Ir(111) surface with a 1/4 ML (2×2) oxygen overlayer in fcc hollow sites, surface Ir atom (bonded to O and 9 Ir, and to C of the adsorbate; 1.0 Å below the adsorbate-free surface's top heavy atom; one of 2 alike) beside intact adsorbed dicobalt hexacarbonyl tert-butylacetylene, θ = 0.98 nm⁻² by RPBE ΔSCF on r2SCAN+rVV10 geometries (remark: its lab check passed, but had no case like this; at best metastable, as a reacted form is lower) => Ir 4f7/2 core-level binding energy (CLBE, Fermi-level reference, aligned to one measured peak) 60.91 eV, ΔBE(Ir 4f7/2) vs. the substrate peak 0.10 eV